Simulation summary

crystal & symmetry & case & functional & remark & result \\
\hline
P63mc ZnO containing 1.2×10²¹ cm⁻³ of Ta_Zn substitutional defects (2.78% of Zn sites) & - & regular array of uncharged dopant atoms, r2SCAN-optimized cell of the undoped host, site point group 3m, spin-orbit effects omitted & TASK on r²SCAN geometries & not checked against measurements; its carriers are neither clearly free nor bound & band velocity relative to the undoped band's (corrected for the array's band folding, conduction band, at the level that one electron per dopant would reach) 0.79; spectral weight kept by the unfolded band (conduction band, at the level that one electron per dopant would reach) 65 %; share of the band on Ta (conduction band, at the level that one electron per dopant would reach) 3.3 %; share of the band on the replaced atom before doping (conduction band, at the level that one electron per dopant would reach) 1.2 % \\
O at the Σ11 (113)[1-10] symmetric tilt grain boundary of fcc Al & - & one solute per 0.93 nm² of boundary area & r2SCAN & this method missed its lab check & segregation energy from an interstitial site in bulk Al (negative if bound) (most stable site) -0.11 eV \\
N-vacancy defect near the interface between SiO$_{2}$ and GaN(1-100) & - & 0.6 Å deep in GaN from interface 2, site coordinated by 3 Ga and 1 Si & HSE06 & one site in one model; the defect moves or rebonds away from this site; includes a wider rearrangement of the stack; not converged with the cell's size; this method missed its lab check; includes rebonding & mass-weighted displacement ΔQ between the charge states (+3/+1) 20.7 amu^½ Å \\
CCHCHC(C)C/Ir(211) adsorption system & - & - & rev-vdW-DF2 & - & shortest bond from adsorbate C to surface Ir 1.95 Å; longest C-C bond length within the adsorbate 1.45 Å; longest C-H bond length within the adsorbate 1.10 Å \\
Ga(C$_{7}$H$_{13}$N)(N$_{3}$)H$_{2}$(cr) (SMILES code C$_{1}$CN$_{2}$CCC$_{1}$CC$_{2}$ for C$_{7}$H$_{13}$N) & - & disordered molecular crystal modeled as ordered, space group P21/c, 8 formula units in the primitive cell & rev-vdW-DF2 & - & mean Ga-N bond length 2.025 Å; shortest intermolecular N-H contact 2.52 Å; shortest intermolecular H-H contact 2.15 Å; shortest intermolecular N-C contact 3.28 Å; shortest intermolecular Ga-N contact 3.03 Å \\
gas-phase ion-pair formation e⁻ + ZnEtCl → ZnEt⁺ + Cl⁻ + e⁻ & - & - & B2GP-PLYP-D3(BJ)//ωB97X-D3(BJ) & not checked against measurements & thermochemical threshold energy at 0 K 8.00 eV \\
low-density a-InGaZnO$_{4}$ model with ρ = 5.24 g·cm⁻³ & - & O atom (bonded to 2 In and 1 Zn; 3.64 Å from the defect) at an O vacancy (charge 0; the missing O was bonded to 1 In and 2 Zn; nearest metals Zn at 1.6 Å, In at 1.8 Å, Zn at 2.1 Å, Zn at 3.8 Å and In at 4.0 Å) & r2SCAN & not checked against measurements; a learned potential made the glass; with the core hole its sign may differ & initial-state O 1s binding-energy shift (relative to its element's mean in the defect-free film) -0.88 eV; initial-state O 1s binding-energy shift (relative to the same atom without the defect) -0.04 eV \\
amorphous phase of In-Ga-Zn-O with 2:1:3 cation stoichiometry & - & Zn atom (bonded to 4 O; 2.99 Å from the defect) at an O vacancy holding two H (charge +2; as one H on metal and a hydroxyl; the missing O was bonded to 1 In and 3 Zn; nearest metals Zn at 1.7 Å, Zn at 2.2 Å, Zn at 2.2 Å, In at 2.5 Å and Zn at 3.0 Å) & r2SCAN & such values missed their lab check; a learned potential made the glass; the sign means little, as η is near 1 & quadrupole coupling C_Q of ⁶⁷Zn -17.9 MHz; field-gradient asymmetry η 0.90 \\
bromellite (BeO) & - & Hf incorporated on the Be sublattice (HfBe), 1×10²⁰ cm⁻³ of defects in the +2 charge state, neglecting phonon-carrier scattering & r²SCAN + T-matrix and Boltzmann transport & this method missed its lab check on dopants that give free carriers; the defect's scattering is probably a little low; rough, as an atom is too loosely held to be harmonic & mean phonon-defect scattering rate from the force-constant change alone (3 THz) 4.5 ns⁻¹; mean phonon-defect scattering rate from the force-constant change alone (4 THz) 19 ns⁻¹; mean phonon-defect scattering rate from the force-constant change alone (6 THz) 220 ns⁻¹; mean phonon-defect scattering rate from the force-constant change alone (8 THz) 220 ns⁻¹; mean phonon-defect scattering rate from the force-constant change alone (12 THz) 110 ns⁻¹; mean phonon-defect scattering rate from the force-constant change alone (16 THz) 130 ns⁻¹ \\
amorphous phase of In-Ga-Zn-O with 5:1:3 cation stoichiometry & - & O atom (bonded to 3 In and 1 Zn; 3.91 Å from the defect) at interstitial H (charge +1; as a hydroxyl; nearest metals In at 2.5 Å, In at 2.5 Å, In at 3.0 Å, In at 3.0 Å and In at 3.0 Å) & r2SCAN & such values missed their lab check; a learned potential made the glass & quadrupole coupling C_Q of ¹⁷O -1.30 MHz; field-gradient asymmetry η 0.83 \\
interstitial O at the Σ3 (112)[1-10] symmetric tilt grain boundary in L12 Al3Sc & - & one solute per 1.64 nm² of boundary area & RPBE & not checked against measurements & segregation energy from an interstitial site in bulk Al3Sc (negative if bound) (most stable site) -1.03 eV \\
reaction NbF$_{5}$(g) + Si$_{2}$H$_{6}$(g) → Nb(SiH$_{3}$)F$_{4}$(g) + SiH$_{3}$F(g) & - & - & ωB97X-D3(BJ) & - & reaction entropy at 298 K and 1 bar 21.2 J/(mol K); zero-point contribution to the reaction enthalpy 1.5 kJ/mol \\
bare TiN(100) & - & MoO2Cl2 adsorbed on a full inhibitor layer of ethanethiol (bound by EtSH → C2H5S* + ½ H2; 5.0 per nm²), less one molecule per cell,, 1.78 nm² cell & r²SCAN+rVV10 & not checked against measurements; its electronic state is in doubt; the inhibitors move aside, over an unknown barrier & molecular adsorption energy (negative if bound) -3.15 eV \\
gaseous TaHCl2 & - & name: dichlorohydridotantalum & r²SCAN-D4//ωB97X-D3(BJ) & the singlet is spin-contaminated, so the true gap is probably about twice this & electronic energy of the singlet relative to the triplet 0.14 eV \\
Al$_{2}$Sc & Fd-3m, No. 227 & chemical (antisite) disorder, chemical long-range order 0.76 on a scale from 0 for random to 1 for ordered & PBEsol & - & density of states at the Fermi level 0.63 states/(eV atom); energy above the perfect crystal 0.131 eV/atom \\
gas-phase dissociation C6F14 → n-C4F9 + C2F5 & - & parent molecule: perfluorohexane & B2GP-PLYP-D3(BJ)//ωB97X-D3(BJ) & not checked against measurements & bond dissociation energy at 0 K 3.53 eV \\